First-principles data

At the HSE06 ΔSCF on r²SCAN+rVV10 geometries level, a surface Al atom (bonded to 3 N, and to O of the adsorbate; level with the adsorbate-free surface's top heavy atom; one of 5 alike) beside reacted W(CO)6 (split into C6O5W (on Al and N) and O (on Al)) on bare AlN(10-10) (coverage 1.08 per nm²) (remark: its lab check passed, but had no case like this; its calibration, in a metal, may not carry over; other products may be lower) shows a core-level Al 2p3/2 binding energy (from the vacuum level of the adsorbate-free surface, calibrated to one measured line) of 78.03 eV.

According to PBEsol ΔSCF on r²SCAN+rVV10 geometries, a surface Al atom (bonded to 6 O; 1.6 Å below the adsorbate-free surface's top heavy atom) beside reacted HF (split into F (on Al) and H (on O)) on hydroxylated α-Al<sub>2</sub>O<sub>3</sub>(1-102) substrate with 4.1 × 10¹⁴ terminal and 4.1 × 10¹⁴ bridging OH groups per cm² (areal coverage of 0.82 per square nanometer) (remark: its lab check passed, but had no case like this; its calibration, in a metal, may not carry over; other products may be lower) has a core-level Al 2p3/2 binding energy (from the vacuum level of the adsorbate-free surface, calibrated to one measured line) of 78.92 eV.